Simulation summary

crystal; method; theoretical lowest direct bandgap [eV]; expt.
β-CsCl; DFT (PBEsol); 4.928; CsCl (Pm-3m): band gap = 8.3 eV